Calculated properties

DFT-LDA gives Hf2Zr2S7Te (space group Cm) a DOS within ~0.4 eV of EF of 0.171 states/eV per atom.

vdW-DF-cx predicts that Zr₄S₅Se₂Te (space group P3m1, No. 156) has a DOS within ~0.4 eV of EF of 0.257 states/eV per atom.

HSE06 hybrid DFT predicts that WPtRhCo (space group Ama2, No. 40) (1/1 SL) has a DOS within ~0.4 eV of EF of 0.473 states/eV per atom, a spin polarization near the Fermi level of 4.60 % and a maximum local spin moment of 2.068 μ_B.

r2SCAN meta-GGA gives TaNi2Pd (space group Pmmn) a DOS within ~0.4 eV of EF of 0.566 states/eV per atom.

DFT (PBEsol) gives Cr4CoRh (space group Pmma) (2 + 2 superlattice) a DOS within ~0.4 eV of EF of 0.990 states/eV per atom, a spin polarization near the Fermi level of 0.25 % and a maximum local spin moment of 0.292 μ_B.

r2SCAN+SOC predicts that V₁₀PtRh (space group Pmmm, No. 47) (1/1 SL) has a DOS within ~0.4 eV of EF of 0.799 states/eV per atom.

SOGGA predicts that Gd₄BiSbO₄ (space group P4/mmm, No. 123) (1/1 SL) has a DOS within ~0.4 eV of EF of 0.145 states/eV per atom, a spin polarization near the Fermi level of -8.26 % and a maximum local spin moment of 6.774 μ_B.

DFT (PBEsol) predicts that BaSrRuNbO₆ (space group F-43m, No. 216) (1/1 SL) has a DOS within ~0.4 eV of EF of 0.333 states/eV per atom, a spin polarization near the Fermi level of -38.99 % and a maximum local spin moment of 0.730 μ_B.

r2SCAN meta-GGA predicts that Ti₄Ir (space group I4/m, No. 87) has a DOS within ~0.4 eV of EF of 1.182 states/eV per atom.

DFT-LDA gives InAu₂Sb (space group Amm2, No. 38) a DOS within ~0.4 eV of EF of 0.391 states/eV per atom.

HISS gives AlAg (space group P-6m2, No. 187) (1/1 SL) a DOS within ~0.4 eV of EF of 0.195 states/eV per atom, a G_VRH of 42.63 GPa, an isotropic Young's modulus in the Voigt–Reuss–Hill (VRH) scheme of 111.6 GPa, a Voigt-Reuss-Hill Poisson ratio ν_VRH of 0.308, a longitudinal wave velocity of the polycrystalline aggregate of 4.777 km/s and a shear sound speed (polycrystalline) of 2.515 km/s.

DFT (PBEsol) gives NbVCr₄ (space group Pmma, No. 51) (2/2 SL) a DOS within ~0.4 eV of EF of 1.195 states/eV per atom.